## bare Mo(110), surface Mo atom (bonded to 10 Mo, and to Si and Cl of the adsorbate; 0.1 Å above the adsorbate-free surface's top heavy atom) beside reacted SiH2Cl2 (split into SiH2 (on Mo) and 2 × Cl (on Mo)), coverage 0.89 per nm²
RPBE ΔSCF on r²SCAN+rVV10 geometries results
remark: its lab check passed, but had no case like this; other products may be lower
Mo 3d5/2 core-level binding energy (CLBE, Fermi-level reference, aligned to one measured peak): 227.68 eV
Mo 3d5/2 binding energy shift relative to the substrate peak: -0.21 eV